Simulation summary

Compound	Symmetry	Functional	Remark	In₂Ga₂As₃Sb–In₂Al₂As₃Sb mixing energy (Pm endmembers as reference) [meV/atom]
ordered In₀.₅Al₀.₂₅Ga₀.₂₅As₀.₇₅Sb₀.₂₅	No. 6	r2SCAN	doubtful: it includes the strain energy of another functional's geometry	-3.378